First-principles data

Crystal & System & Theory & Remark & Static ε$_r$ (E ∥ a) & Static permittivity ε$_b$ & Static permittivity parallel to the c axis \\
\hline
Ruddlesden-Popper Ca5Zr4O13 & stress-free, space group Cmc21, the ideal Ruddlesden-Popper cell's axes a ≤ b, single domain at 0 K and fixed strain & DFT (LDA) & not checked against measurements & 26.4 & 26.4 & 29.3 \\
Ruddlesden-Popper Sr4Sn3O10 & stress-free, space group P21/c, the ideal Ruddlesden-Popper cell's axes a ≤ b, single domain at 0 K and fixed strain & DFT (LDA) & the Ruddlesden-Popper cell can't hold tilts that may lower it & 16.6 & 16.6 & 13.7 \\